DFT results

Within r²SCAN, FeNaS2 (Pna2_1, no. 33) is found to have a D_calc of 2.58 g/cm3, a decomposition energy (negative if stable) of -2 meV/atom and an atomization energy per atom of 3.82 eV atom⁻¹.
Within r2SCAN+U+rVV10, ReVBr6 (P-31m, no. 162) is found to have a largest atomic magnetic moment of 2.35 μB and a spontaneous magnetization of 0.00 T.
Within PBE0, ThMgF6 (Fm-3m, no. 225) is found to have a net spin moment of 0.00 Bohr magnetons per atom.
Tl3AgTe2 (P21/m) was studied in r2SCAN+rVV10, where its D_calc equals 8.86 g/cm3, its decomposition energy (negative if stable) equals 7 meV/atom and its atomization energy per atom equals 2.83 eV atom⁻¹.
Within r²SCAN, Al2ThLa (P2_1/m, no. 11) is found to have a net spin moment of 0.29 Bohr magnetons per atom.
Ga6IrRe (Pmn2_1, no. 31) was studied in HSE, where its theoretical E_g equals 1.09 eV.
Ga2Sc2Te5 (P3m1, no. 156) was studied in r2SCAN+D4, where its formation energy equals -0.96 eV atom⁻¹.
Within r2SCANh, AlAuHf (F-43m, no. 216) is found to have a formation energy of -0.63 eV atom⁻¹.